DFT results

compound, system, theory, remark, result
monoclinic HfO₂, "Sc_Hf–Si_Hf complex, charge 0, spin 1/2, about C1 symmetry, nucleus: O with 1 O at 2.10 Å and 3 Hf at 2.10 to 2.16 Å, 2.1 Å from the atom with the most spin", DD-PBE0 on HSE06 geometries, "a lower, rearranged state exists", isotropic ¹⁷O hyperfine constant A_iso -75.1 MHz; ¹⁷O anisotropic hfi parameter (A∥ − a)/2 -74.7 MHz; ¹⁷O nuclear quadrupole coupling e²Qq/h -6.00 MHz; spin-up minus spin-down electron count in the atom's Voronoi cell 0.451 electrons
m-ZrO₂, "Cl_O–Sc_Zr complex, charge -1, spin 1/2, on the O site with 3 Zr at a mean 2.09 Å, about C1 symmetry, nucleus: O with 4 Zr at 2.11 to 2.30 Å, 2.11 Å from the atom with the most spin", hybrid DFT (HSE06), -, isotropic ¹⁷O hyperfine constant A_iso 1.52 MHz; ¹⁷O anisotropic hfi parameter (A∥ − a)/2 -6.61 MHz; ¹⁷O nuclear quadrupole coupling e²Qq/h -0.39 MHz; electric field gradient asymmetry parameter 0.36; spin-up minus spin-down electron count in the atom's Voronoi cell 0.072 electrons; p contribution to the site's PAW-sphere spin magnetisation 0.015 electrons